We ran GGA-PBEsol on Ni2CuIn in P4/mmm and found that its Debye temperature from elastic constants is 386.8 K.

We ran PET-OMAD-S (machine-learned potential) on B1 LiH and found that its Debye temperature from elastic constants is 1099 K. Measurements on LiH (Fm-3m) find a Debye temperature of 1190 K (calorimetric, 7Li isotope, low-temperature value).

When NiPtCu8 in P2/m is calculated with GGA-PBEsol, the Debye temperature from elastic constants is 376.8 K.

We ran GGA-PBEsol on CsNaSe in P-6m2 and found that its Debye temperature from elastic constants is 158.9 K.

When BaHgSn in P-6m2 is calculated with HSE, the Debye temperature from elastic constants is 177.1 K.

When K2AgIrCl6 in P-3m1 is calculated with GGA-PBEsol, the Debye temperature from elastic constants is 124.6 K.

We ran GGA-PBEsol on MgCdZn3S5 in R3m and found that its Debye temperature from elastic constants is 308.4 K.

When Ti2AuB2 in Cmmm is calculated with GGA-PBEsol, the Debye temperature from elastic constants is 574.2 K.